Relaxed structures from a DFT study of one Ar atom in amorphous La2Si2O7

They can include metastable forms, forms that only their symmetry keeps from distorting, and reference structures, such as a clean host or a free molecule. Many lattices were held, and may come from another functional. Learned potentials proposed many of the starting structures, and made any amorphous part.

A cell of the film with one added Ar (1 Ar, 20 La, 70 O and 20 Si atoms), relaxed in r2SCAN+rVV10:
111
Lattice="11.8269 -0.1896 -0.4347 -0.1991 11.0832 0.3887 -0.4164 0.3654 11.9932" pbc="T T T"
La 5.824 4.22 0.108
O 0.84 4.068 0.731
O 10.732 5.812 0.658
O 5.038 6.518 0.786
O 3.584 3.72 0.893
La 11.534 1.105 1.224
La 7.691 9.933 1.317
Ar 2.585 6.984 1.509
O 6.403 2.561 1.711
Si 2.172 3.823 1.669
O 9.783 8.251 1.704
O 8.589 0.926 1.793
La 3.998 1.163 1.881
O 7.113 7.702 1.893
O 1.478 11.087 1.909
O 1.878 2.326 2.238
La 8.822 6.024 2.17
Si 5.832 6.802 2.2
Si 7.767 2.115 2.503
O 0.736 8.618 2.468
O 8.873 3.412 2.647
O 6.313 5.307 2.59
O 5.727 10.187 2.751
O 10.82 10.397 2.943
O 2.039 4.761 2.981
O 3.197 9.604 3.003
Si 1.54 9.916 2.994
O 4.853 7.582 3.208
Si 10.063 8.958 3.151
O 11.324 2.353 3.261
O 10.739 5.027 3.425
Si 4.682 9.176 3.482
Si 10.235 3.476 3.639
O 8.581 9.424 3.66
La 0.823 6.644 3.754
O 4.147 2.226 3.917
O 7.306 1.81 4.039
O 10.863 8.025 4.239
La 1.999 2.911 4.626
La 5.744 3.83 4.578
O 8.456 6.372 4.631
O 1.348 10.353 4.566
La 7.05 10.541 5.038
O 4.856 9.448 5.064
O 9.839 3.444 5.196
O 3.61 4.542 5.457
O 2.571 7.108 5.507
La 11.056 10.404 5.549
O 1.053 5.076 5.811
O 6.097 6.039 5.906
Si 7.554 6.781 5.917
La 10.454 5.613 6.025
Si 2.577 5.6 6.141
La 2.843 9.439 6.224
O 7.262 8.353 6.329
O 8.963 10.99 6.254
O 7.225 3.397 6.572
La 9.211 1.97 6.899
O 2.234 2.291 6.875
O -0.267 1.524 7.03
O 6.813 0.194 7.21
O 8.468 6.242 7.215
O 10.469 8.96 7.31
O 1.233 10.713 7.482
O 3.908 11.062 7.52
Si 1.225 1.192 7.551
O 3.014 5.573 7.733
Si 5.384 0.66 7.76
O 5.216 2.335 7.756
La 5.161 6.905 7.902
Si 6.506 3.353 7.991
O 10.276 4.044 8.025
O -0.074 6.925 8.218
La 8.355 9.49 8.232
O 3.279 8.376 8.329
Si 11.134 8.068 8.48
O 6.086 4.741 8.675
O 9.586 0.334 8.786
La 3.049 3.331 8.792
O 7.591 2.583 9.032
O 1.761 1.293 9.1
Si 11.312 3.747 9.239
O 7.022 7.695 9.289
O 5.132 0.362 9.377
O 1.024 4.391 9.529
La 8.458 5.595 9.484
O 9.9 7.735 9.526
La 1.865 6.781 9.607
O 11.269 2.185 9.686
La 2.614 10.241 9.746
O 0.487 8.972 9.795
Si 10.292 0.936 10.079
O 4.368 6.374 10.321
O 4.653 2.777 10.539
O 10.552 4.621 10.46
Si 7.752 2.396 10.693
Si 5.094 1.233 10.775
Si 7.12 8.029 10.903
O 9.188 1.734 11.043
O 6.688 1.253 11.223
O 2.996 8.434 11.188
O 5.632 8.67 11.243
O 8.177 9.209 11.205
O 7.564 3.865 11.269
Si 4.363 7.644 11.349
O 0.379 6.809 11.453
O 10.77 11.004 11.511
O 7.415 6.577 11.574
La 10.802 8.616 11.725
O 4.13 0.451 11.754
Si -0.483 5.63 12.098

A cell of the film (20 La, 70 O and 20 Si atoms), relaxed in r2SCAN+rVV10:
110
Lattice="11.8269 -0.1896 -0.4347 -0.1991 11.0832 0.3887 -0.4164 0.3654 11.9932" pbc="T T T"
La 5.705 4.326 0.052
O 5.182 -0.047 0.175
O 10.265 5.641 0.345
O 0.576 3.954 0.825
O 4.815 6.596 0.916
Si 2.201 4.263 1.239
La 11.254 1.103 1.276
La 7.426 9.963 1.302
O 8.652 0.975 1.679
O 6.447 2.613 1.727
O 9.791 8.19 1.728
O 2.744 2.87 1.863
O 6.982 7.717 1.977
La 4.236 1.119 2.068
O 0.945 8.777 2.144
La 8.728 6.034 2.173
O 1.636 0.419 2.253
Si 5.689 6.82 2.276
Si 7.84 2.141 2.469
O 2.055 5.246 2.545
O 8.96 3.429 2.594
O 6.185 5.313 2.607
O 5.761 10.171 2.992
O 10.783 10.35 3.011
O 11.481 2.517 3.134
O 3.243 9.789 3.082
Si 1.554 9.955 3.086
Si 9.946 8.943 3.165
O 10.791 5.158 3.313
O 4.706 7.59 3.3
Si 10.346 3.598 3.553
Si 4.653 9.174 3.63
O 8.473 9.451 3.624
La 0.956 6.888 3.724
O 7.43 1.765 4.002
O 4.289 2.173 4.084
O 10.719 7.974 4.234
La 2.137 3.096 4.328
La 5.84 3.862 4.622
O 1.236 9.618 4.646
O 8.387 6.272 4.697
O 9.932 3.491 5.103
O 4.844 9.385 5.214
La 7.034 10.508 5.161
O 3.638 4.608 5.33
O 2.65 7.121 5.57
La 11.041 10.251 5.596
O 1.094 5.124 5.673
La 10.494 5.653 6.003
O 6.077 6.01 6.027
Si 7.549 6.725 6.017
Si 2.603 5.595 6.129
La 2.851 9.364 6.348
O 8.965 10.919 6.344
O 7.305 8.315 6.386
O 11.549 1.286 6.488
O 7.194 3.351 6.573
O 2.212 2.323 6.654
La 9.302 1.994 6.839
O 8.478 6.18 7.299
O 10.494 8.796 7.327
Si 1.25 1.23 7.383
O 1.216 10.708 7.417
O 3.029 5.487 7.72
O 3.878 11.051 7.65
O 10.405 3.967 7.838
O 6.581 11.137 7.812
Si 5.364 0.573 7.948
O 5.318 2.253 7.968
Si 6.558 3.353 8.034
La 5.09 6.897 7.991
La 8.375 9.46 8.314
O -0.054 6.776 8.375
Si 11.129 7.939 8.542
O 3.16 8.321 8.452
O 6.019 4.696 8.738
O 9.593 0.322 8.847
La 3.087 3.255 8.76
O 1.781 1.32 8.94
O 7.794 2.753 9.007
Si 11.377 3.716 9.098
O 1.095 4.317 9.434
O 6.938 7.732 9.359
O 4.972 0.296 9.554
O 11.335 2.161 9.564
La 8.431 5.644 9.623
O 9.861 7.689 9.575
La 2.457 10.174 9.712
La 1.856 6.602 9.931
O 0.419 8.887 9.897
Si 10.36 0.973 10.08
O 10.609 4.628 10.271
O 4.397 6.547 10.387
Si 7.865 2.489 10.661
O 4.527 2.654 10.804
Si 5.21 1.187 10.919
O 6.852 1.271 11.013
O 9.325 1.889 11.042
Si 6.973 8.042 10.976
O 7.514 3.904 11.29
O 2.857 8.504 11.34
O 8.093 9.158 11.3
O 5.537 8.758 11.385
Si 4.243 7.75 11.491
O 7.133 6.561 11.635
O 10.836 11.073 11.558
Si 11.146 5.346 11.671
La 10.766 8.605 11.743
O 0.301 6.767 11.772
O 2.688 5.023 11.951

A cell of the film with one added Ar (1 Ar, 20 La, 70 O and 20 Si atoms), relaxed in r2SCAN+rVV10:
111
Lattice="11.8146 0.2902 0.0813 0.3112 12.132 0.1225 0.0809 0.1179 11.0929" pbc="T T T"
Si 0.492 2.467 0.069
O 7.065 2.488 0.223
O 3.965 8.57 0.255
O 6.596 8.272 0.365
La 8.508 6.847 0.542
Si 5.197 7.47 0.573
O 10.027 8.758 0.748
O 10.905 11.217 0.689
O 11.144 1.867 0.82
La 3.405 3.069 1.035
Si 3.547 9.999 1.013
O 1.035 3.531 1.154
O 4.9 10.823 1.278
La 0.613 5.8 1.446
O 7.871 11.697 1.425
O 7.354 4.874 1.592
Si 6.977 3.288 1.684
La 0.868 11.897 1.942
O 5.491 2.807 2.139
O 3.176 5.169 2.203
O 5.045 7.172 2.177
O 2.803 9.669 2.445
La 5.688 0.329 2.6
O 2.924 1.127 2.585
La 9.595 10.355 2.63
O 8.062 2.682 2.747
O 1.331 7.454 2.679
O 8.351 7.71 2.804
Si 4.194 6.062 3.055
O 11.992 10.101 3.096
O 10.718 5.791 3.195
Si 1.497 8.913 3.248
O 10.338 12.388 3.315
O 6.787 9.881 3.415
Ar 0.111 2.514 3.813
O 5.353 5.154 3.84
La 7.897 5.503 3.879
Si 7.552 8.571 3.93
Si 2.765 0.386 4.033
O 3.61 6.974 4.235
O 1.653 11.765 4.216
O 4.379 11.555 4.331
La 4.629 9.157 4.387
O 6.757 0.568 4.627
La 9.078 1.616 4.586
Si 10.932 5.821 4.8
O 6.645 7.57 4.77
O 2.02 8.955 4.796
O 8.843 9.227 4.829
O 4.556 3.116 5.189
O 2.683 1.396 5.332
O 0.569 5.106 5.34
O 10.802 7.414 5.331
Si 5.287 4.552 5.375
O 9.66 4.961 5.396
O 6.858 4.332 5.732
Si 9.719 8.434 5.955
Si 6.394 0.494 6.199
Si 3.82 2.129 6.217
La 2.358 6.787 6.171
La 0.93 10.479 6.258
O 4.445 5.392 6.453
O 10.813 12.261 6.56
O 4.956 1.058 6.734
O 4.631 9.211 6.719
O 7.739 1.171 6.816
O 8.714 7.525 6.842
O 10.341 2.658 6.851
O 10.426 9.501 6.917
O 6.671 11.048 6.876
La 0.685 3.521 7.173
O 1.214 8.344 7.429
O 3.088 2.724 7.517
Si 10.866 1.279 7.564
La 8.417 3.966 7.578
Si 5.674 9.939 7.68
O 0.623 1.2 7.766
La 9.045 11.274 7.917
O 2.312 10.954 7.989
O 1.292 5.532 8.118
Si 7.833 7.563 8.227
O 6.887 8.926 8.243
O 10.46 5.176 8.322
O 7.146 6.121 8.333
O 3.354 6.889 8.649
La 11.246 7.545 8.675
O 6.452 3.19 8.819
La 5.049 5.13 8.81
O 10.018 0.828 8.862
La 2.87 0.598 8.983
O 5.042 10.639 9
La 2.45 9.12 9.287
Si 2.235 5.94 9.402
O 8.914 7.785 9.408
O 7.092 0.665 9.63
Si 10.469 4.554 9.839
O 11.675 9.649 9.751
O 9.215 3.57 9.929
O 11.869 3.655 9.886
Si 6.296 2.049 9.959
O 2.941 4.679 10.101
O 9.173 10.638 10.114
O 1.305 6.917 10.312
O 4.746 1.817 10.381
O 1.832 1.626 10.824
O 5.276 6.267 10.803
Si 10.558 10.074 10.82
La 6.798 10.641 10.793
O 10.582 5.775 10.907
La 9.175 1.177 11.079
O 2.557 10.851 11.149

A cell of the film (20 La, 70 O and 20 Si atoms), relaxed in r2SCAN+rVV10:
110
Lattice="11.5944 0.433 0.0442 0.4232 11.7853 0.2698 0.0379 0.2659 11.5464" pbc="T T T"
O 1.769 0.672 0.113
O 2.523 7.486 0.205
O 5.337 1.497 0.426
Si 10.628 8.486 0.388
O 9.453 9.675 0.506
La 7.86 1.915 0.582
O 5.04 6.179 0.66
Si 4.414 2.756 0.798
Si 0.265 3.863 0.868
O 10.371 4.906 1.033
Si 6.13 5 1.118
O 1.462 4.904 1.282
Si 9.936 11.138 1.254
Si 1.725 1.397 1.528
O 3.116 2.284 1.724
La 6.943 9.864 1.701
O 0.53 2.495 1.812
O 5.168 3.833 1.803
O 10.894 7.768 1.8
O 4.492 10.744 1.95
O 8.493 11.58 1.951
O 7.06 5.705 2.224
O 8.53 3.02 2.388
O 11.024 10.825 2.353
La 1.686 7.109 2.456
O 1.628 0.334 2.712
La 9.523 6.131 2.953
O 8.033 8.309 3.107
O 3.553 8.449 3.273
Si 4.253 9.902 3.294
O 3.313 5.772 3.702
La 2.497 3.749 3.77
La 5.394 6.69 3.811
O 5.738 9.529 3.849
Si 8.479 3.076 3.983
O 0.23 5.136 4.013
O 0.916 8.431 4.102
O 6.956 2.608 4.505
La 10.774 10.121 4.49
Si 2.257 11.797 4.543
O 8.824 4.547 4.566
O 3.516 10.718 4.56
O 9.406 1.943 4.72
Si 8.146 8.498 4.741
O 4.312 2.969 4.969
O 2.057 1.385 5.104
O 9.534 7.724 5.091
O 0.955 11.157 5.207
O 6.079 4.995 5.262
O 8.153 10.046 5.288
Si 5.798 3.42 5.387
O 6.936 7.677 5.484
Si 0.308 5.263 5.632
La 2.303 8.502 5.872
La 7.693 0.689 6.075
O 1.369 4.001 6.072
La 11.236 1.863 6.171
O 1.078 6.569 6.175
O 5.871 11.946 6.238
La 5.709 9.763 6.335
O 10.585 5.481 6.586
La 8.14 5.795 6.639
O 10.333 11.552 6.718
La 3.793 1.376 6.901
O 6.034 2.797 6.898
O 11.857 9.455 6.916
O 4.281 7.687 6.995
O 3.187 10.48 7.405
Si 1.666 3.805 7.735
O 9.484 2.042 7.822
Si 11.123 10.616 7.768
O 0.793 2.445 7.986
O 3.258 3.563 8.014
O 5.96 5.857 8.057
La 11.225 7.416 8.134
Si 5.269 7.301 8.227
O 6.301 8.575 8.314
O 0.716 11.151 8.425
O 7.66 11.351 8.419
O 8.925 7.012 8.53
O 8.006 4.226 8.552
O 1.162 5.066 8.591
Si 2.35 10.902 8.706
O 10.272 9.827 8.854
O 2.441 0.514 9.026
O 5.087 0.996 9.047
Si 8.705 2.83 8.96
La 5.544 3.782 9.03
O 1.453 7.59 9.449
O 7.426 1.891 9.532
La 8.213 9.168 9.608
Si 7.009 12.232 9.599
O 4.601 7.203 9.773
O 2.543 9.918 10.038
La 0.101 1.5 10.086
O 9.539 3.196 10.305
La 2.42 5.547 10.546
La 8.881 5.691 10.517
Si 1.752 8.603 10.655
O 10.12 7.733 10.809
O 0.67 3.664 10.903
O 7.123 7.391 10.904
O 7 11.332 10.947
O 3.999 3.806 10.997
Si 5.513 7.628 11.118
La 4.34 11.577 11.195
O 9.885 0.767 11.445
O 6.912 4.525 11.409
O 0.392 9.149 11.376
O 5.341 9.156 11.588

A cell of the film with one added Ar (1 Ar, 20 La, 70 O and 20 Si atoms), relaxed in r2SCAN+rVV10:
111
Lattice="11.5944 0.433 0.0442 0.4232 11.7853 0.2698 0.0379 0.2659 11.5464" pbc="T T T"
O 1.767 0.675 0.108
O 2.509 7.481 0.199
O 5.288 1.543 0.313
Si 10.65 8.474 0.345
O 9.464 9.649 0.467
La 7.85 1.884 0.573
O 5.074 6.19 0.681
Si 4.393 2.794 0.765
Si 0.24 3.849 0.88
O 10.34 4.876 1.063
Si 6.154 4.998 1.132
Si 9.96 11.11 1.217
O 1.434 4.896 1.281
Si 1.727 1.401 1.522
O 3.11 2.306 1.702
La 6.951 9.851 1.687
O 0.521 2.48 1.82
O 5.181 3.825 1.794
O 10.913 7.756 1.757
O 4.406 10.639 1.898
O 8.534 11.545 1.936
O 7.076 5.699 2.247
O 11.066 10.796 2.3
O 8.421 2.95 2.426
La 1.676 7.08 2.456
O 1.666 0.349 2.717
La 9.535 6.174 2.959
Ar 5.662 0.77 3.148
O 8.072 8.341 3.111
O 3.505 8.408 3.34
Si 4.223 9.847 3.275
O 3.324 5.738 3.687
La 2.503 3.73 3.781
La 5.39 6.684 3.817
O 5.717 9.47 3.801
Si 8.495 3.086 4.016
O 0.252 5.15 4.01
O 0.87 8.396 4.097
O 8.872 4.569 4.536
La 10.776 10.143 4.456
O 3.544 10.71 4.547
Si 2.287 11.793 4.545
O 9.44 1.947 4.718
O 7.021 2.677 4.684
Si 8.148 8.528 4.749
O 4.335 2.986 4.984
O 2.085 1.372 5.118
O 9.538 7.766 5.117
O 0.977 11.144 5.188
O 6.072 5.037 5.313
O 8.126 10.079 5.285
Si 5.792 3.467 5.47
O 6.939 7.695 5.477
Si 0.317 5.267 5.629
La 2.293 8.495 5.854
La 7.711 0.683 6.119
O 1.353 3.987 6.079
La 11.252 1.853 6.169
O 1.107 6.556 6.183
La 5.675 9.766 6.317
O 5.879 11.943 6.343
O 10.583 5.506 6.57
La 8.149 5.818 6.636
O 10.346 11.554 6.705
O 11.855 9.455 6.898
La 3.793 1.402 6.954
O 5.96 2.843 6.983
O 4.271 7.683 6.996
O 3.181 10.477 7.389
Si 1.631 3.808 7.749
O 9.461 2.039 7.808
Si 11.125 10.61 7.756
O 0.775 2.436 7.991
O 3.22 3.597 8.06
O 5.98 5.876 8.056
La 11.214 7.431 8.121
Si 5.268 7.31 8.225
O 6.284 8.598 8.306
O 0.715 11.14 8.422
O 8.02 4.242 8.55
O 8.915 7.029 8.517
O 7.704 11.36 8.465
O 1.085 5.058 8.597
Si 2.351 10.896 8.693
O 10.266 9.821 8.833
O 2.432 0.513 9.015
O 5.082 0.96 9.05
Si 8.697 2.834 8.953
La 5.544 3.834 9.077
O 1.471 7.601 9.417
O 7.405 1.916 9.529
La 8.209 9.162 9.598
Si 7.013 12.241 9.62
O 4.614 7.187 9.777
O 2.563 9.917 10.026
La 0.09 1.484 10.088
O 9.533 3.181 10.301
La 2.363 5.549 10.53
La 8.902 5.678 10.507
Si 1.765 8.604 10.634
O 10.164 7.707 10.769
O 0.634 3.653 10.912
O 7.149 7.359 10.887
O 3.973 3.89 10.999
O 7.016 11.371 10.988
Si 5.542 7.611 11.109
La 4.333 11.572 11.179
O 0.397 9.159 11.331
O 9.89 0.747 11.412
O 6.932 4.526 11.419
O 5.398 9.148 11.55

A cell of the film with one added Ar (1 Ar, 20 La, 70 O and 20 Si atoms), relaxed in r2SCAN+rVV10:
111
Lattice="11.5944 0.433 0.0442 0.4232 11.7853 0.2698 0.0379 0.2659 11.5464" pbc="T T T"
O 1.8 0.781 0.127
Si 10.623 8.478 0.335
O 5.305 1.539 0.394
O 9.443 9.661 0.497
La 7.822 1.925 0.589
O 5.029 6.215 0.69
Si 4.429 2.825 0.783
Si 0.231 3.897 0.857
O 10.338 4.937 1.029
Si 6.147 5.049 1.111
O 1.437 4.929 1.245
Si 9.858 11.136 1.254
Si 1.746 1.517 1.534
Ar 1.879 9.991 1.542
O 3.118 2.423 1.708
La 6.952 9.771 1.672
O 0.505 2.55 1.82
O 5.224 3.859 1.8
O 10.966 7.804 1.751
O 8.388 11.567 1.887
O 4.65 10.752 2.01
O 7.093 5.753 2.204
O 8.526 2.988 2.391
La 1.753 7.06 2.441
O 10.879 10.864 2.422
O 1.739 0.527 2.78
La 9.557 6.181 2.952
O 8.102 8.317 3.158
O 3.648 8.424 3.303
Si 4.341 9.89 3.334
O 3.34 5.74 3.724
La 2.507 3.728 3.817
La 5.426 6.676 3.846
O 5.808 9.503 3.912
Si 8.476 3.096 3.983
O 0.242 5.121 4
O 0.958 8.392 4.08
O 6.96 2.612 4.517
O 8.797 4.588 4.518
La 10.796 10.067 4.52
O 3.538 10.712 4.549
Si 2.302 11.816 4.572
O 9.412 1.996 4.754
Si 8.172 8.496 4.796
O 4.316 2.948 4.992
O 0.966 11.159 5.137
O 2.08 1.352 5.218
O 9.569 7.734 5.156
O 6.072 4.979 5.296
Si 5.8 3.403 5.41
O 8.171 10.037 5.358
O 6.966 7.654 5.519
Si 0.301 5.239 5.619
La 2.327 8.465 5.867
La 7.705 0.679 6.069
O 1.348 3.969 6.074
La 11.247 1.844 6.178
O 1.075 6.542 6.161
O 5.878 11.949 6.242
La 5.723 9.769 6.367
O 10.572 5.451 6.558
La 8.136 5.759 6.641
O 10.356 11.55 6.696
La 3.807 1.369 6.949
O 6.038 2.784 6.92
O 11.88 9.457 6.884
O 4.298 7.663 6.988
O 3.202 10.488 7.395
Si 1.633 3.787 7.74
Si 11.137 10.606 7.746
O 9.499 2.005 7.858
O 0.785 2.417 8.001
O 3.227 3.586 8.046
O 5.975 5.85 8.076
La 11.19 7.41 8.078
Si 5.269 7.288 8.236
O 6.285 8.571 8.336
O 0.722 11.132 8.417
O 7.651 11.346 8.413
O 8.899 6.995 8.519
O 8.008 4.197 8.552
O 1.077 5.04 8.572
Si 2.359 10.89 8.701
O 10.258 9.798 8.793
Si 8.702 2.803 8.976
La 5.548 3.789 9.045
O 2.435 0.495 9.053
O 5.076 0.98 9.067
O 1.489 7.574 9.3
O 7.416 1.87 9.545
La 8.209 9.159 9.587
Si 6.998 12.213 9.602
O 4.591 7.184 9.775
O 2.552 9.882 10.006
La 0.085 1.494 10.1
O 9.521 3.183 10.326
La 2.377 5.523 10.487
La 8.868 5.683 10.508
Si 1.721 8.56 10.54
O 10.065 7.708 10.8
O 0.619 3.672 10.896
O 7.095 7.461 10.947
O 6.972 11.291 10.935
O 4.024 3.884 10.987
Si 5.473 7.652 11.123
O 11.911 9.551 11.205
La 4.347 11.578 11.226
O 6.902 4.571 11.388
O 9.866 0.755 11.457
O 5.234 9.171 11.588
O 2.457 7.679 11.666

A cell of the film with one added Ar (1 Ar, 20 La, 70 O and 20 Si atoms), relaxed in r2SCAN+rVV10:
111
Lattice="11.5944 0.433 0.0442 0.4232 11.7853 0.2698 0.0379 0.2659 11.5464" pbc="T T T"
O 1.626 0.605 0.174
O 2.466 7.515 0.236
Si 10.658 8.417 0.321
O 5.304 1.619 0.513
O 9.4 9.507 0.453
La 7.727 1.754 0.662
Si 4.224 2.772 0.753
Si 5.528 5.313 0.816
Si 0.164 3.811 1.018
Si 9.779 10.994 1.216
O 10.295 4.891 1.26
O 1.389 4.842 1.42
La 6.888 9.41 1.527
Si 1.622 1.323 1.593
O 4.684 4.117 1.623
O 3.026 2.195 1.748
O 11.042 7.721 1.713
O 5.704 6.598 1.773
O 0.451 2.424 1.933
O 4.559 10.701 1.932
O 8.302 11.332 1.867
O 10.894 10.744 2.313
O 8.686 2.59 2.45
La 1.797 7.151 2.487
Ar 7.579 5.075 2.673
O 1.59 0.232 2.762
O 8.262 8.221 3.135
La 10.078 6.3 3.297
Si 4.321 9.937 3.306
O 3.443 8.593 3.439
La 2.611 3.737 3.769
O 3.271 5.811 3.826
O 5.793 9.388 3.764
Si 8.765 2.843 4.023
O 0.519 5.187 4.148
La 5.284 6.775 4.123
O 0.776 8.317 4.136
La 10.801 10.261 4.504
O 7.198 2.589 4.633
O 9.302 4.26 4.59
O 3.745 10.875 4.576
Si 2.367 11.797 4.587
O 9.575 1.616 4.741
Si 8.298 8.481 4.758
O 4.491 2.976 4.916
O 2.091 1.419 5.101
O 9.719 7.834 5.22
O 6.292 4.955 5.298
O 8.219 10.048 5.262
O 1.155 11.038 5.305
Si 5.963 3.39 5.429
O 7.139 7.604 5.484
Si 0.534 5.278 5.774
La 2.294 8.583 5.847
La 7.796 0.736 6.221
O 1.434 3.921 6.172
La 5.872 9.87 6.166
O 5.981 12.044 6.243
La 11.325 1.826 6.259
O 1.315 6.549 6.357
O 4.502 7.732 6.527
O 10.706 5.581 6.573
La 8.242 5.727 6.693
O 10.399 11.546 6.803
La 3.867 1.371 6.919
O 6.086 2.819 6.969
O 11.895 9.429 6.991
O 3.225 10.501 7.425
Si 1.681 3.725 7.834
Si 11.175 10.59 7.836
O 9.435 2.122 7.861
Si 5.331 7.408 7.907
O 3.278 3.502 8.036
O 5.868 5.896 8.017
O 6.51 8.554 7.981
O 0.77 2.398 8.095
La 11.245 7.405 8.187
O 0.742 11.168 8.458
O 7.672 11.329 8.475
O 8.932 6.909 8.575
O 7.933 4.25 8.678
O 1.14 4.981 8.669
Si 2.383 10.922 8.725
O 10.309 9.805 8.911
Si 8.635 2.838 9.045
O 2.462 0.532 9.051
O 5.07 0.978 9.054
La 5.462 3.853 9.069
O 4.478 7.775 9.261
O 1.465 7.548 9.476
La 8.215 9.128 9.495
O 7.381 1.862 9.585
Si 6.973 12.199 9.639
O 2.521 9.93 10.046
La 11.581 1.883 10.225
O 9.454 3.184 10.405
La 8.783 5.67 10.648
Si 1.738 8.613 10.643
La 2.253 5.494 10.653
Si 5.26 7.779 10.716
O 6.906 7.566 10.779
O 10.169 7.611 10.78
O 3.739 3.598 10.882
O 0.512 3.633 11.034
O 6.907 11.277 10.967
O 4.665 6.24 11.14
La 4.301 11.577 11.218
O 11.937 9.603 11.327
O 9.723 0.641 11.417
O 5.044 9.192 11.447
O 6.741 4.732 11.574

A cell of the film with one added Ar (1 Ar, 20 La, 70 O and 20 Si atoms), relaxed in r2SCAN+rVV10:
111
Lattice="11.7821 0.0593 0.1088 0.0528 11.2827 -0.2407 0.106 -0.2413 11.6377" pbc="T T T"
O 5.518 2.813 0.032
O 0.24 0.895 0.237
O 0.803 3.475 0.337
La 6.351 5.606 0.297
O 2.169 9.9 0.29
O 2.799 1.604 0.635
Si 9.54 4.853 0.743
Si 3.742 9.552 0.665
O 2.246 6.186 0.756
O 7.243 1.21 1.279
La 10.561 8.023 1.296
O 9.942 10.272 1.321
O 8.569 6.006 1.366
O 4.613 10.659 1.427
Si 6.24 2.484 1.462
O 3.61 8.321 1.734
Ar 6.786 8.428 1.688
O 4.694 5.984 1.915
O 10.102 3.963 1.992
Si 3.272 6.743 1.978
O 6.745 3.901 2.051
Si 3.311 1.914 2.168
O 0.481 8.92 2.299
La 0.395 -0.039 2.445
O 4.962 1.953 2.407
O 2.987 3.466 2.462
La 0.929 4.552 2.451
O 9.712 1.32 2.577
La 8.37 10.839 2.997
O 2.654 0.775 3.111
Si 10.285 2.718 3.102
O 11.115 6.394 3.123
O 0.085 2.468 3.166
O 2.45 6.377 3.304
La 4.906 4.371 3.658
O 9.35 8.512 3.676
La 4.393 10.503 3.816
La 9.012 5.747 3.861
O 6.423 0.412 4.333
O 6.711 6.337 4.285
La 0.682 7.957 4.301
O 9.542 3.388 4.357
O 6.048 8.972 4.608
O 0.141 10.808 4.562
O 6.645 3.072 4.79
O 3.006 8.886 4.859
O 2.404 3.415 5.179
Si 6.597 7.632 5.249
O 4.436 1.637 5.29
Si 6.083 1.664 5.293
Si 9.286 8.851 5.273
O 8.75 10.374 5.413
O 4.507 5.101 5.751
Si 3.026 2.18 5.947
O 0.51 6.13 5.902
O 8.135 7.823 5.905
Si 0.906 11.119 5.896
O 2.249 0.701 5.999
O 10.633 8.554 6.099
O 9.713 5.335 6.291
La 8.543 3.155 6.426
Si 2.903 8.885 6.468
O 1.405 9.692 6.617
O 5.835 7.184 6.689
O 6.695 1.444 6.782
La 2.42 5.057 6.939
Si 5.542 5.542 6.878
O 6.987 4.872 6.997
Si 11.191 5.487 6.958
O 2.748 7.473 7.228
O 4.017 9.736 7.273
O 9.524 1.326 7.37
O 0.142 4.074 7.385
O 0.218 0.556 7.467
O 3.275 2.608 7.506
La 7.85 10.989 7.513
O 4.68 5.437 8.239
La 8.438 6.138 8.371
O 10.892 6.344 8.354
La 11.341 8.726 8.407
Si 10.634 0.9 8.452
La 2.762 0.306 8.601
O 9.156 3.863 8.846
O 10.135 10.77 8.828
La 4.662 7.883 8.911
O 8.962 8.416 8.886
O 6.549 9.519 8.936
O 1.649 9.764 9.321
O 4.714 0.981 9.488
O 10.869 1.833 9.725
La 4.446 3.27 9.662
O 2.196 4.944 9.75
O 7.904 1.564 9.883
Si 8.15 3.17 9.944
La 11.742 3.999 9.863
O 6.843 4.156 9.866
Si 7.7 8.763 9.864
O 1.923 1.993 9.978
O 7.092 7.275 10.223
O 2.462 7.526 10.324
Si 1.56 8.893 10.663
O 4.419 5.843 10.79
Si 2.814 5.992 10.809
O 11.811 8.498 10.925
O 4.617 9.135 10.896
O 8.024 9.868 10.993
La 5.891 0.002 11.136
O 8.862 3.514 11.434
Si 1.476 1.784 11.529
La 9.683 0.416 11.568
O 10.794 5.396 11.582
